First-principles data

| Crystal | Symmetry | Functional | Remark | Formation energy from the elements [eV per atom] |
|---|---|---|---|---|
| Sn8S3SeTe4 | R-3m | r²SCAN | - | -0.32 |
| Ba$_{3}$Fe$_{2}$PbO$_{9}$ | P$\bar{3}$m1, trigonal | PBEsol | not the ground state | -1.91 |